DFT results

Ru1 Si1 Ti1 in Pnma, point defect Sb$_\text{Si}$, 25% Sb
functional: DFT (LDA)
N(E) within ~0.4 eV of E$_F$: 0.634 states/eV per atom

Ge1 Hf1 O8 Ti2 in Immm, (001) surface plane, 9.8 Å film
functional: BEEF-vdW
IP: 7.2 eV

Al4 Nb1 Ru5 in P4/mmm, (110) surface plane, 4.3 Å film
functional: DFT-r2SCAN
surface energy σ: 2.5 J/m2

Nb1 Ta4 W1 in P4/mmm
functional: r2SCAN-L
N(E) within ~0.4 eV of E$_F$: 1.164 states/eV per atom